Calculations on gaseous VCl3(NHMe) (name: trichloro(methylamido)vanadium) with ωB97X-D3(BJ) yield a vanadium–chlorine distance (centre to ligand) of 2.156 angstrom, an interatomic distance d(V-N) of 1.770 angstrom, a minimum bond angle θ(Cl–V–Cl) of 112 °, a maximum Cl–V–Cl valence angle of 115 °, a minimum bond angle θ(Cl–V–N) of 105 ° and a ∠(Cl–V–N)_max of 106 °.